Simulation summary

We ran r2SCAN ΔSCF on r2SCAN+rVV10 geometries on a surface Zn atom (bonded to 4 O, and to O of the adsorbate; 1.2 Å below the adsorbate-free surface's top heavy atom; one of 2 alike) beside intact adsorbed hexafluoroacetylacetone (enol) on hydroxylated wurtzite ZnO(0001), with 5.6 bridging OH per nm² (coverage 0.92 per nm²) (remark: its lab check passed, but had no case like this; the slab has an unscreened polarization field; the slab's own field lowers the top's lines by roughly 0.2 eV against the substrate's; a bond of the surface opens) and found that its Zn 2p3/2 CLS relative to the substrate component is 0.20 eV and its Zn 2p3/2 CLS in the initial-state approximation, relative to the substrate peak is -0.10 eV.